monoclinic HfO2, lithium–yttrium defect pair (Li(i)–Y(Hf)), lowest-energy structure taken separately for each charge / HSE (remark: not checked against measurements) / lowest principal value of the elastic dipole (positive if it expands the crystal) (charge 0) 7.2 eV / middle principal value of the elastic dipole (positive if it expands the crystal) (charge 0) 10.2 eV / highest principal value of the elastic dipole (positive if it expands the crystal) (charge 0) 18.8 eV
transition state of the gas-phase ligand exchange Ir(acac)(cod) + Al(CH3)3 → Ir(CH3)(cod) + Al(acac)(CH3)2, singlet path, step 2 of 2; acac: acetylacetonate, cod: 1,5-cyclooctadiene / ωB97X-D3(BJ) / magnitude of the imaginary frequency 78 cm-1 / Ir-Al distance (additional bond between the two reactants) 2.60 Å / Ir-Al Mayer bond order (additional bond between the two reactants) 0.38 / total Hirshfeld charge on the first reactant's atoms 0.18 e
hydroxylated (101) face of α-cristobalite SiO2 with 4.9 OH nm⁻² present as single silanols, band of the antisymmetric Si-O stretch of O bonded to two Si (one mode per cell) at the reacting site before the step O-SiMe3* + SiH2(NEt2)2 → O-SiH2(NEt2)* + SiMe3(NEt2) (earlier: SiMe3(NMe2) binds at O-H and loses NMe2 as HNMe2), supercell cross-section 1.6 nm² / r²SCAN+rVV10 / mean length of the stretching bonds 1.626 Å / Cartesian force constant between the bond's two atoms (along the bond) 25.6 eV/Å²
hexagonal Ru (P63/mmc), interstitial O paired with Mg substituting for Ru, supercell, N_sites = 96 / RPBE on rescaled r²SCAN geometries (remark: not checked against measurements; only an order of magnitude, with no vibrational entropy) / log10 of the equilibrium pairing constant (the pairs' concentration over the product of the lone atoms', all per host atom, in dilute solution at 100 °C) 13.7 / log10 of the equilibrium pairing constant (the pairs' concentration over the product of the lone atoms', all per host atom, in dilute solution at 400 °C) 7.6